DFT results

Sr on Hf's site next to Ta on Hf's site in HfO2 (Pca21) (charge 0, spin 1/2, about C1 symmetry, nucleus: Sr with 8 O at 2.31 to 3.05 Å, part of the defect, 2.32 Å from the atom with the most spin) was studied in hybrid DFT (HSE06) (remark: this charge is never the stable one; the electron may be partly the host's own; the isotropic part lacks core polarization), where its ⁸⁷Sr hyperfine principal value A1 (ordered by increasing magnitude) equals -12.2 MHz, its ⁸⁷Sr hyperfine principal value A2 (ordered by magnitude) equals -12.3 MHz and its ⁸⁷Sr A-tensor principal value A3 (ordered by increasing magnitude) equals -33.6 MHz. Within hybrid DFT (HSE06), Si on Hf's site next to Sr on Hf's site in HfZrO4 (Pc) (polar orthorhombic phase, Hf and Zr in alternate (001) planes, charge -1, spin 1/2, about C1 symmetry, nucleus: Sr with 8 O at 2.35 to 2.93 Å, part of the defect, 4.54 Å from the atom with the most spin) (remark: this charge is never the stable one; the isotropic part lacks core polarization) is found to have a ⁸⁷Sr hyperfine principal value A1 (ordered by increasing magnitude) of -3.12 MHz, a ⁸⁷Sr hyperfine principal value A2 (ordered by magnitude) of -3.12 MHz and a ⁸⁷Sr A-tensor principal value A3 (ordered by increasing magnitude) of -6.95 MHz.